Computed values

Q: What does DFT-HSE06 give for NaFe2F6 [P42nm]?
A: The calculated lowest direct bandgap is 3.81 eV.

Q: What does DFT-r2SCAN give for ZrCo6Ge6 [Immm]?
A: The ⟨q_Bader⟩(Zr) is 1.58 e, the ⟨q_Bader⟩(Co) is -0.18 e and the ⟨q_Bader⟩(Ge) is -0.08 e.

Task: estimate the DFT-r2SCAN result for Ca2Ni3PtSi4 [P-4m2].
Answer: bare intraband plasma frequency ħω_p 4.59 eV, smallest principal value of unscreened ħω_p 2.43 eV, lowest plasmon excitation energy 17.03 eV, plasmonic figure of merit −ε′/ε″ at 633 nm 0.45, total solar absorptance of an opaque surface 36 % and VLT (10 nm film) 36 %

Task: estimate the r2SCAN+U result for Cu2CoO4 [Fd-3m].
Answer: interband transition threshold 1.00 eV, total solar absorptance of an opaque surface 60 %, VLT (10 nm film) 31 % and average interband contribution to Im(ε) in the 800–2500 nm range 2.3